Computed values

Within r²SCAN+D4, alpha-germanium telluride (space group R3m) is found to have a magnetic moment of 0.00 μB per atom. the Te2Se (010) surface (space group P2_12_12) was studied in DFT-r2SCAN, where its surface energy equals 0.07 J/m2. Within DFT-r2SCAN, BaTl4S7 (space group Pmn2_1) is found to have a formation energy per atom of -0.57 eV per atom. Ga3Al5O12 (space group R3) (temperature: 300, mass of: Ga, mass: 27.0) was studied in Boltzmann equation in r²SCAN, with Ga's mass set to 27, where its relative coherence contribution to the lattice thermal conductivity at 300 K (BTE, r2SCAN, one element's mass changed) equals 5.31 %, its relative weight of four-phonon processes in the scattering of heat-conducting phonons at 300 K after changing the mass of one atomic species (r2SCAN Boltzmann transport) equals 3.1 %, its mean free path Λ50 at which the normalized cumulative κ_lat reaches 0.5 (r²SCAN BTE, one element's mass modified, T = 300 K) equals 45.0 nm, its a-axis lattice thermal conductivity κ_lat at 300 K with mass substitution on one element (r2SCAN, phonon BTE) equals 20.26 W m⁻¹ K⁻¹, its r2SCAN lattice thermal conductivity κ_lat in the b direction at 300 K from the Boltzmann transport equation with one element's mass altered equals 20.26 W m⁻¹ K⁻¹ and its lattice thermal conductivity along the c axis at 300 K (BTE, r2SCAN, one element's mass modified) equals 23.42 W m⁻¹ K⁻¹. Al10Si2O19 (space group Pm) was studied in DFT-r2SCAN, where its κL along the highest-κ direction at 300 K (r2SCAN, BTE) equals 35.48 W m⁻¹ K⁻¹ and its ratio of lattice thermal conductivity to coefficient of linear thermal expansion at 300 K (r2SCAN) equals 5.83 MW/m. Ti5Li3O8 (space group C2) was studied in DFT-r2SCAN, where its formation energy per atom equals -2.81 eV per atom. CuCsO2 (space group Cmcm) (temperature: 600, bands: hse06, carriers: holes, doping: 19) was studied in strained cells' levels (r²SCAN, without spin-orbit coupling), where its valence-band deformation potential equals 1.0 eV. WRbSbO6 (space group P4_122) (temperature: 300) was studied in DFT-r2SCAN, where its c-axis κ_lat at 300 K from first-principles Boltzmann transport (r²SCAN) equals 2.18 W m⁻¹ K⁻¹.